DFT results

Within EAM (force field), Ni2Pt3CoFe2 [Pmm2, orthorhombic] is found to have a G_Hill of 48.96 GPa and a VRH-averaged elastic modulus E of 135.5 GPa.
VTi3Hf2N6 [Cm, monoclinic] was studied in PET-OMAD-S (machine-learned potential), where its G_Hill equals 149.8 GPa, its VRH-averaged elastic modulus E equals 375.6 GPa, its ν_VRH equals 0.253, its aggregate compressional wave velocity V_P equals 7.168 km s⁻¹, its v_t (polycrystal) equals 4.119 km s⁻¹ and its Debye temperature derived from elastic moduli equals 633.0 K.
Within SevenNet-0 (machine-learned potential), GaIn2NAs2 [Imm2, orthorhombic] is found to have a G_Hill of 17.17 GPa and a VRH-averaged elastic modulus E of 46.40 GPa.
Al2Sc5N7 [R-3m, rhombohedral] was studied in PET-OMat-S (machine-learned potential), where its G_Hill equals 146.6 GPa, its VRH-averaged elastic modulus E equals 354.4 GPa, its elastic stiffness coefficient c11 equals 408.0 GPa, its elastic stiffness coefficient c12 equals 113.8 GPa, its elastic stiffness coefficient c13 equals 81.48 GPa and its elastic stiffness coefficient c33 equals 455.7 GPa.
InBN2 [Pmn21] was studied in MACE-MPA-0+D3(BJ) (machine-learned potential), where its G_Hill equals 97.35 GPa and its VRH-averaged elastic modulus E equals 252.0 GPa.
Within PBE, HgSb4 [P2_1/c, monoclinic] is found to have a G_Hill of 8.71 GPa, a VRH-averaged elastic modulus E of 22.64 GPa, a ν_VRH of 0.299, an aggregate compressional wave velocity V_P of 2.143 km s⁻¹ and a v_t (polycrystal) of 1.147 km s⁻¹.
Within LDA, vacancy-ordered double perovskite caesium hexachloroplumbate(IV) [Fm-3m, cubic] is found to have a G_Hill of 9.82 GPa, a VRH-averaged elastic modulus E of 25.26 GPa, an elastic stiffness coefficient c11 of 28.67 GPa, an elastic stiffness coefficient c12 of 15.16 GPa and an elastic stiffness coefficient c44 of 12.62 GPa.
Within LDA, CdMgTe2 [P3m1, trigonal] is found to have a G_Hill of 12.87 GPa, a VRH-averaged elastic modulus E of 35.04 GPa, an elastic stiffness coefficient c11 of 60.95 GPa, an elastic stiffness coefficient c12 of 35.74 GPa and an elastic stiffness coefficient c13 of 29.32 GPa.
Mo3W2N5 [P-6m2, hexagonal] was studied in PET-MAD-S 1.6 (machine-learned potential), where its G_Hill equals 109.5 GPa, its VRH-averaged elastic modulus E equals 292.6 GPa, its elastic stiffness coefficient c11 equals 468.7 GPa, its elastic stiffness coefficient c12 equals 188.5 GPa, its elastic stiffness coefficient c13 equals 202.1 GPa and its elastic stiffness coefficient c33 equals 567.7 GPa.
Within PBEsol, B2 CoHf [Pm-3m, cubic] (remark: not the ground state; doubtful) is found to have a G_Hill of 47.84 GPa, a VRH-averaged elastic modulus E of 130.9 GPa, an elastic stiffness coefficient c12 of 138.8 GPa, a maximum spin magnetic moment on a single atom of 0.443 Bohr magnetons, a ν_VRH of 0.368 and an aggregate compressional wave velocity V_P of 4.177 km s⁻¹.
Within SevenNet-0 (machine-learned potential), In5P3Bi2 [I-4m2, tetragonal] (constrained to the In5P3Sb2 lattice) is found to have a G_Hill of 8.76 GPa, a VRH-averaged elastic modulus E of 24.71 GPa, an elastic stiffness coefficient c11 of 58.98 GPa, an elastic stiffness coefficient c12 of 36.63 GPa, an elastic stiffness coefficient c13 of 40.12 GPa and an elastic stiffness coefficient c33 of 58.73 GPa.
Within PET-OMat-S (machine-learned potential), ZnMnTe2 [Pmmm] is found to have a G_Hill of 24.10 GPa, a VRH-averaged elastic modulus E of 62.60 GPa, a highest zone-center phonon frequency of the computed cell of 161.5 1/cm, a ν_VRH of 0.299, an aggregate compressional wave velocity V_P of 3.612 km s⁻¹ and a v_t (polycrystal) of 1.935 km s⁻¹.
Within Stillinger-Weber (force field), Zn2Cd4SeS5 [P3m1, trigonal] is found to have a G_Hill of 37.53 GPa, a VRH-averaged elastic modulus E of 95.91 GPa, an elastic stiffness coefficient c11 of 127.5 GPa, an elastic stiffness coefficient c12 of 45.07 GPa, an elastic stiffness coefficient c13 of 43.17 GPa and an elastic stiffness coefficient c33 of 129.0 GPa.
AlScAs2 [Pnma, orthorhombic] was studied in MACE-MPA-0 (machine-learned potential), where its G_Hill equals 29.01 GPa, its VRH-averaged elastic modulus E equals 74.80 GPa and its ΔE (vs. P4/mmm phase) equals 4.21 meV/atom.
IrCoSc2O6 [C2/m, monoclinic] was studied in SevenNet-l3i5 (machine-learned potential) (remark: doubtful: it relaxed to a cell whose proportions differ from the given one's by over 8%), where its G_Hill equals 34.90 GPa, its VRH-averaged elastic modulus E equals 95.08 GPa, its ν_VRH equals 0.362, its aggregate compressional wave velocity V_P equals 5.067 km s⁻¹, its v_t (polycrystal) equals 2.356 km s⁻¹ and its Debye temperature derived from elastic moduli equals 349.5 K.
Within MACE-MPA-0 (machine-learned potential), Ru3NiSi8 [Pmmm] (remark: doubtful: it relaxed to a cell whose proportions differ from the given one's by over 8%) is found to have a G_Hill of 40.81 GPa and a VRH-averaged elastic modulus E of 113.3 GPa.
Ni2EuKAs2 [P-3m1, trigonal] was studied in PET-OMat-S (machine-learned potential), where its G_Hill equals 21.42 GPa, its VRH-averaged elastic modulus E equals 56.07 GPa, its elastic stiffness coefficient c11 equals 107.8 GPa, its elastic stiffness coefficient c12 equals 68.12 GPa, its elastic stiffness coefficient c13 equals 18.02 GPa and its elastic stiffness coefficient c33 equals 59.17 GPa.
SnSiC2 [P6_3mc, hexagonal] was studied in PET-OMAD-S+D3(BJ) (machine-learned potential), where its G_Hill equals 100.9 GPa, its VRH-averaged elastic modulus E equals 252.5 GPa, its elastic stiffness coefficient c11 equals 309.2 GPa, its elastic stiffness coefficient c12 equals 108.8 GPa, its elastic stiffness coefficient c13 equals 71.21 GPa and its elastic stiffness coefficient c33 equals 406.1 GPa.
AuI (aurous iodide) [P4_2/ncm, tetragonal] was studied in rev-vdW-DF2, where its G_Hill equals 6.83 GPa, its VRH-averaged elastic modulus E equals 17.89 GPa, its elastic stiffness coefficient c11 equals 26.09 GPa, its elastic stiffness coefficient c12 equals 9.16 GPa and its elastic stiffness coefficient c13 equals 11.71 GPa.
TaAs [I41md] was studied in PET-OMAD-S (machine-learned potential), where its G_Hill equals 91.54 GPa, its VRH-averaged elastic modulus E equals 234.6 GPa, its elastic stiffness coefficient c11 equals 288.5 GPa, its elastic stiffness coefficient c12 equals 156.4 GPa, its elastic stiffness coefficient c13 equals 126.9 GPa and its elastic stiffness coefficient c33 equals 231.9 GPa.
Within PBEsol, AlScZnO4 [Imma, orthorhombic] is found to have a G_Hill of 85.85 GPa, a VRH-averaged elastic modulus E of 221.3 GPa, a ν_VRH of 0.289, an aggregate compressional wave velocity V_P of 8.010 km s⁻¹ and a v_t (polycrystal) of 4.364 km s⁻¹.
Within MACE-MPA-0 (machine-learned potential), Ag2MgSiS4 [P1, triclinic] is found to have a G_Hill of 15.67 GPa, a VRH-averaged elastic modulus E of 42.94 GPa, a highest zone-center phonon frequency of the computed cell of 508.2 1/cm and a configurational energy (I-4 ordering taken as zero) of 24.16 meV/atom.
MoP [P-6m2] was studied in PET-OMat-S (machine-learned potential), where its G_Hill equals 141.5 GPa, its VRH-averaged elastic modulus E equals 346.4 GPa, its elastic stiffness coefficient c11 equals 326.6 GPa, its elastic stiffness coefficient c12 equals 97.09 GPa, its elastic stiffness coefficient c13 equals 145.3 GPa and its elastic stiffness coefficient c33 equals 516.9 GPa.
Sc2CoLi [Fm-3m, cubic] was studied in SevenNet-0 (machine-learned potential), where its G_Hill equals 16.39 GPa, its VRH-averaged elastic modulus E equals 45.60 GPa, its elastic stiffness coefficient c11 equals 111.6 GPa, its elastic stiffness coefficient c12 equals 48.77 GPa, its elastic stiffness coefficient c44 equals 10.27 GPa and its ν_VRH equals 0.391.